First-principles data

Crystal & Symmetry & Case & Theory & Mean atomic volume [Å3/atom] \\
\hline
ZnN$_6$ & P2$_1$/c, no. 14 & +2% biaxial strain in the (001) plane & PET-MAD-S 1.6+D3(BJ) (machine-learned potential) & 13.8 \\